First-principles data

| Formula | Case | Functional | Remark | Quadrupole coupling C_Q of ¹⁷O [MHz] | Field-gradient asymmetry η |
|---|---|---|---|---|---|
| low-density amorphous structure of InGaZnO4 at 5.53 grams per cubic centimetre | O atom (bonded to 1 In, 1 Ga and 1 Zn; 3.22 Å from the defect) at an O vacancy holding one H (charge +1; as H on metal; the missing O was bonded to 2 In and 1 Ga; nearest metals In at 2.1 Å, In at 2.2 Å, Ga at 2.9 Å, Zn at 3.8 Å and Zn at 4.1 Å) | r²SCAN | such values missed their lab check; a learned potential made the glass | -5.31 | 0.85 |